Calculated properties

Cd$_{3}$GeS$_{3}$Te (Amm2) / OFR2 / onset of strong absorption (10 per μm): 2.067 eV / reflectance at 589 nm: 32.88 % / refractive index at 589 nm: 3.612 / extinction coefficient at 589 nm: 0.503 / refractive index at 193 nm: 1.747 / extinction coefficient at 193 nm: 1.964
Bi$_{2}$SiN$_{2}$O$_{2}$ (P$\bar{3}$m1), fixed Bi$_{2}$CN$_{2}$O$_{2}$ cell / HSE06 / onset of strong absorption (10 per μm): 2.037 eV / reflectance at 589 nm: 28.64 % / refractive index at 589 nm: 3.203 / extinction coefficient at 589 nm: 0.538 / refractive index at 193 nm: 2.563 / extinction coefficient at 193 nm: 1.570
NiAs-type BaO (P6$_{3}$/mmc), -0.8% (11$\bar{2}$0) biaxial strain / PBEsol / onset of strong absorption (10 per μm): 3.688 eV / reflectance at 589 nm: 16.20 % / refractive index at 589 nm: 2.347 / extinction coefficient at 589 nm: 0.000 / refractive index at 193 nm: 2.430 / extinction coefficient at 193 nm: 1.249 [measured: unstrained BaO (rock-salt, Fm-3m): refractive index 1.98 (at 589 nm)]
La$_{2}$Ti$_{2}$O$_{5}$Se$_{2}$ (I4/mmm) / HSE06 / onset of strong absorption (10 per μm): 3.106 eV / reflectance at 589 nm: 21.60 % / refractive index at 589 nm: 2.735 / extinction coefficient at 589 nm: 0.056 / refractive index at 193 nm: 1.851 / extinction coefficient at 193 nm: 1.375
cubic perovskite CdCsF3 / PBEsol+D3(BJ) / onset of strong absorption (10 per μm): 5.583 eV / reflectance at 589 nm: 6.487 % / refractive index at 589 nm: 1.683 / extinction coefficient at 589 nm: 0.000 / refractive index at 193 nm: 2.016 / extinction coefficient at 193 nm: 0.481
HfSn2PtS8 (P3m1), +2.4% biaxial strain in the (0001) plane / TM / onset of strong absorption (10 per μm): 1.866 eV / reflectance at 589 nm: 35.84 % / refractive index at 589 nm: 3.747 / extinction coefficient at 589 nm: 0.909 / refractive index at 193 nm: 2.407 / extinction coefficient at 193 nm: 1.883
Ca$_{2}$CdZnSe$_{4}$ (Fmm2) / HSE06 / onset of strong absorption (10 per μm): 3.668 eV / reflectance at 589 nm: 16.08 % / refractive index at 589 nm: 2.339 / extinction coefficient at 589 nm: 0.000 / refractive index at 193 nm: 1.796 / extinction coefficient at 193 nm: 1.544
Al$_{5}$InSb$_{2}$As$_{4}$ (P3m1) / HSE06 / onset of strong absorption (10 per μm): 2.800 eV / reflectance at 589 nm: 30.20 % / refractive index at 589 nm: 3.437 / extinction coefficient at 589 nm: 0.088 / refractive index at 193 nm: 1.312 / extinction coefficient at 193 nm: 2.738
Ca$_{2}$OsBiO$_{6}$ (R$\bar{3}$) / HSE06 / onset of strong absorption (10 per μm): 2.660 eV / reflectance at 589 nm: 19.93 % / refractive index at 589 nm: 2.612 / refractive index at 193 nm: 2.262 / extinction coefficient at 193 nm: 1.151
brookite TiO$_{2}$ (Pbca) / PBEsol / onset of strong absorption (10 per μm): 2.953 eV / reflectance at 589 nm: 25.17 % / refractive index at 589 nm: 3.013 / extinction coefficient at 589 nm: 0.000 / refractive index at 193 nm: 2.263 / extinction coefficient at 193 nm: 1.108 [measured: refractive index 2.7 (brookite)]
Cs$_{2}$RbAsF$_{6}$ (Fm$\bar{3}$m) / PBEsol / onset of strong absorption (10 per μm): 4.518 eV / reflectance at 589 nm: 6.856 % / refractive index at 589 nm: 1.710 / extinction coefficient at 589 nm: 0.000 / refractive index at 193 nm: 1.702 / extinction coefficient at 193 nm: 0.008
SiC (P3m1) / EV93 / onset of strong absorption (10 per μm): 4.779 eV / reflectance at 589 nm: 21.43 % / refractive index at 589 nm: 2.724 / extinction coefficient at 589 nm: 0.000 / refractive index at 193 nm: 3.975 / extinction coefficient at 193 nm: 1.594 [measured: SiC (6H, P63mc): refractive index 2.6 (visible range)]